{"compound": "amorphous InGaZnO4 with a low mass density of 4.75 g cm⁻³", "system": "Zn atom (bonded to 4 O; 2.75 Å from the defect) at interstitial H (charge -1; as H on metal; nearest metals Ga at 1.6 Å, In at 2.6 Å, Zn at 2.7 Å, In at 3.4 Å and Ga at 3.6 Å)", "method": "r2SCAN", "remark": "not checked against measurements; a learned potential made the glass; usually not the lowest form at this charge; without the cell's charged background, about 0.2 eV higher per unit of positive charge; with the core hole its sign may differ", "Zn 1s XPS binding energy shift (initial-state approximation) referenced to the mean of all Zn sites in the defect-free film [eV]": -0.43, "initial-state zinc 1s core-electron binding energy minus that of the same atom without the defect [eV]": 0.00}